DFT results

| crystal | symmetry | case | functional | result |
|---|---|---|---|---|
| BiGaF6 | R-3 | +1% biaxial strain in the (11-20) plane, other dimensions held | PBE0+SOC | lowest optical phonon at the zone centre (negative if imaginary) 67.95 cm⁻¹ |
| AgTeF6 | Fm-3m | +2.4% biaxial strain in the (111) plane | PET-MAD-S 1.6 (machine-learned potential) | volume 20.2 Å³ per atom |